1. TlRbC₂O₆ (R3̄, rhombohedral), V_Tl⁰, supercell of 40 atoms: PBEsol net μ_spin per cell 3 μB, largest atomic spin magnetic moment 0.147 μB
2. GaS (R-3m), Zr substituting for Ga, 1 in 14: vdW-DF2 net μ_spin per cell 1 μB, largest atomic spin magnetic moment 0.595 μB
3. BiSb₂GaSe₆, Cd_Ga in a sheet, substitution level 1/4: r²SCAN (remark: doubtful) net μ_spin per cell 0.498 μB, largest atomic spin magnetic moment 0.043 μB
4. Al4NP3 (R3m), Si substituting for P (site 3 of 3), 1 in 12: LDA (remark: doubtful: the moment doesn't fit the electron count, so bands are partly filled on this k-mesh) net μ_spin per cell 0.628 μB, largest atomic spin magnetic moment 0.286 μB
5. α-uranyl oxide (P3̄m1, trigonal), V_U⁰, supercell of 36 atoms: OFR2 net μ_spin per cell 6 μB, largest atomic spin magnetic moment 0.571 μB
6. SnMnNa₂Se₄ (I4̄, tetragonal), V_Sn⁰, supercell of 32 atoms: LDA net μ_spin per cell 0.002 μB, largest atomic spin magnetic moment 3.622 μB
7. HgScRbF₆ (P312, trigonal), O_F, 16.7% O doping: r²SCAN net μ_spin per cell 1 μB, largest atomic spin magnetic moment 0.876 μB
8. ZrIn₂F₆ (C2/m, monoclinic), O_F (site 1 of 2), substitution level 1/18: LDA net μ_spin per cell 0.999 μB, largest atomic spin magnetic moment 0.463 μB